Computed values

C₄H₆N₆O₆ (P1̄) / r²SCAN+rVV10 / theoretical VBM–CBM gap 2.3 eV